Computed values

At the B3LYP-D4/C-PCM with no outer waters level, the aqueous species VF2(OH)2(H2O)2⁻ (distorted octahedron, S = 1) shows a O-H bond length of the most positive H of 0.971 Å, a zero-point energy of 202.8 kJ/mol and a coordination number of V of 6. According to B3LYP-D4/C-PCM with no outer waters, aqueous [Hg(NH2OH)2(H2O)3]²⁺ (distorted square pyramidal, singlet, ligand bound by 2 amine N, protonated at O on N ×2; ligand, in any protonation state: hydroxylamine) has a O-H bond length of the most positive H of 0.970 Å, a zero-point energy of 413.8 kJ/mol and a coordination number of Hg of 5. At the B3LYP-D4/C-PCM with no outer waters level, aqueous [FeCl3(OH)(H2O)]⁻ (trigonal bipyramidal, sextet) shows a O-H bond length of the most positive H of 0.972 Å, a zero-point energy of 104.0 kJ/mol and a coordination number of Fe of 5. According to B3LYP-D4/C-PCM with no outer waters, aqueous [Mg(C3H2O4)(OH)(H2O)3]⁻ (octahedral, singlet, ligand bound by 2 carboxyl O; ligand, in any protonation state: malonate) has a O-H bond length of the most positive H of 0.970 Å, a zero-point energy of 364.3 kJ/mol and a coordination number of Mg of 6. At the B3LYP-D4/C-PCM with no outer waters level, the aqueous species Cu(C4H2O4)(H2O)2⁻ (T-shaped, singlet, ligand bound by 1 carboxyl O; ligand, in any protonation state: maleate) shows a O-H bond length of the most positive H of 0.971 Å, a zero-point energy of 280.0 kJ/mol and a coordination number of Cu of 3. According to B3LYP-D4/C-PCM with no outer waters, aqueous [WO(C6H6O7)(OH)(H2O)] (distorted octahedral, doublet, ligand bound by 1 alcohol OH and 2 carboxyl O, protonated at carboxyl O and coordinated alcohol O; ligand, in any protonation state: citrate) has a O-H bond length of the most positive H of 0.975 Å, a zero-point energy of 452.9 kJ/mol and a coordination number of W of 6. According to B3LYP-D4/C-PCM with no outer waters, aqueous [Zr(C4H2O4)(OH)2(H2O)2] (distorted octahedral, singlet, ligand bound by 2 carboxyl O; ligand, in any protonation state: maleate) has a O-H bond length of the most positive H of 0.972 Å, a zero-point energy of 346.8 kJ/mol and a coordination number of Zr of 6. According to B3LYP-D4/C-PCM with no outer waters, the [Pd(C2HO4)(H2O)3]⁺ cation in water (square planar, singlet, ligand bound by 1 carboxyl O, protonated at carboxyl O; ligand, in any protonation state: oxalate) has a O-H bond length of the most positive H of 0.975 Å, a zero-point energy of 302.4 kJ/mol and a coordination number of Pd of 4. According to B3LYP-D4/C-PCM with no outer waters, aqueous-phase [Zr(C6H10NO4)(OH)(H2O)2] (capped octahedral, singlet, ligand bound by 2 alcohol O, 1 amine N and 1 carboxyl O; ligand, in any protonation state: bicinate) has a O-H bond length of the most positive H of 0.971 Å, a zero-point energy of 604.5 kJ/mol and a coordination number of Zr of 7.